{"formula": "aluminum and tantalum co-doped o-HfO2 (Pbcn), dopant contents 6.25% Al and 6.25% Ta of cation sites", "case": "coherent with the (001) plane of the polar phase at -2% biaxial strain, in its own most stable orientation, one SQS supercell (Hf28Al2Ta2O64)", "xc": "r2SCAN+rVV10", "mean q_B(Al) [e]": 2.61, "mean q_B(Hf) [e]": 2.74, "mean q_B(Ta) [e]": 3.05, "mean q_B(O) [e]": -1.37}
{"formula": "reaction Al(CH3CH(CH2)CH3)2(Cp)* → Al(CH3CH(CH2)CH3)(Cp)* + CH3CH(CH2)CH3* on Al/Cu-terminated η2-CuAl(001) (axes b < c < a)", "xc": "rev-vdW-DF2", "TS Al···C distance (bond cleavage) [Å]": 2.70, "modulus of the imaginary harmonic frequency of the transition structure on a rigid slab [cm^-1]": 88, "total net Bader charge of the adsorbed species in the TS geometry [e]": -0.44, "zero-point energy contribution to the forward activation barrier [eV]": 0.05}